First-principles data

| crystal | space group | case | method | result |
|---|---|---|---|---|
| Sn₂CoMg₆ | P6̄2m, #189 | - | DFT (PBEsol) | density of states within about 0.4 eV of the Fermi level 0.499 states/eV per atom |
| Zn₂Cu₂Ca | I4/mmm, #139 | neutral calcium vacancy, simulation box of 25 atoms | DFT-LDA | density of states within about 0.4 eV of the Fermi level 0.423 states/eV per atom |
| BiSnIn | P3m1, #156 | neutral antisite tin on the bismuth sublattice, simulation box of 27 atoms | OFR2 | density of states within about 0.4 eV of the Fermi level 0.547 states/eV per atom |
| GaNi₃Te₂ | - | two-dimensional (2D) nanosheet | HSE12s | density of states within about 0.4 eV of the Fermi level 0.398 states/eV per atom |
| ordered Sn₀.₄Si₀.₁Ge₀.₅ | Cm, #8 | indium substitutional on tin (site 2 of 4), 1 of 12 replaced | DFT (r2SCAN) | density of states within about 0.4 eV of the Fermi level 0.115 states/eV per atom |
| lacunar spinel AlV₄S₈ | F4̄3m, #216 | bromine substitutional on sulfur (4-fold site), 1 of 16 replaced | BLYP | density of states within about 0.4 eV of the Fermi level 0.443 states/eV per atom; spin polarisation near the Fermi level -17.01 %; net spin moment of the cell 8.845 μB; largest spin moment on one atom 1.411 μB |
| Nb₂La₂O₅S₂ | I4/mmm, #139 | nitrogen substitutional on oxygen (4-fold site), 20% N doping | hybrid DFT (HSE06) | density of states within about 0.4 eV of the Fermi level 0.167 states/eV per atom |
| 6R-tantalum disulfide | - | lithium substitutional on tantalum (site 2 of 2), 1 of 8 replaced | DFT-LDA | density of states within about 0.4 eV of the Fermi level 0.469 states/eV per atom |
| Zn₂Pd₉V | P4/mmm, #123 | neutral antisite vanadium on the zinc sublattice, simulation box of 48 atoms | hybrid DFT (HSE06) | density of states within about 0.4 eV of the Fermi level 0.541 states/eV per atom |
| Ni7Sn | Fm-3m | - | DFT (PBEsol) | density of states within about 0.4 eV of the Fermi level 1.349 states/eV per atom; spin polarisation near the Fermi level -37.97 %; largest spin moment on one atom 0.589 μB |
| GaNi₆W | P4/mmm, #123 | neutral gallium vacancy, simulation box of 32 atoms | DFT (r2SCAN) | density of states within about 0.4 eV of the Fermi level 0.604 states/eV per atom |
| In₃Au₃Ni₄ | P2/m, #10 | - | DFT (PBEsol) | density of states within about 0.4 eV of the Fermi level 0.621 states/eV per atom |